First-principles data

formula  symmetry  functional  remark  highest-frequency Γ mode without LO–TO splitting [cm⁻¹]
Cu2InAlO4  P-3m1  SevenNet-0 (machine-learned potential)  without LO-TO splitting  741
Fe4Ni  Fmmm  PET-OMat-S (machine-learned potential)  without LO-TO splitting  295
Ca2ZnSn  Amm2  LDA  doubtful: it relaxed to a cell whose proportions differ from the given one's by over 8%; without LO-TO splitting  210
monoclinic AlGaInAs3  Cm, no. 8  PET-OMAD-S+D3(BJ) (machine-learned potential)  without LO-TO splitting  355
monoclinic CoOsSb4  P2/m, no. 10  LDA  without LO-TO splitting  260
trigonal Zr2HfCN2  P-3m1, no. 164  GGA-PBEsol  without LO-TO splitting  600
CoCu  P-6m2  MACE-MPA-0 (machine-learned potential)  without LO-TO splitting  245
Cr2PAs  Pmn21  PET-OMat-S (machine-learned potential)  without LO-TO splitting  397
orthorhombic Pd3Fe  Pmmm, no. 47  MEAM (force field)  without LO-TO splitting  196
hexagonal AlCdTi4C2  P-6m2, no. 187  PET-OMat-S (machine-learned potential)  without LO-TO splitting  644
Sn3SSe5  P31m  LDA  without LO-TO splitting  283
rhombohedral Sn2GeSe6  R-3, no. 148  PET-OMAD-S+D3(BJ) (machine-learned potential)  without LO-TO splitting  246
orthorhombic Ru2PAs  Pmn21, no. 31  GGA-PBEsol  without LO-TO splitting  375
tetragonal CuZrHf  I4mm, no. 107  GGA-PBEsol  without LO-TO splitting  192
Ga4TeSe3  Cm  MACE-MPA-0+D3(BJ) (machine-learned potential)  without LO-TO splitting  284
YSc2InN4  I-4m2  GGA-PBEsol  without LO-TO splitting  508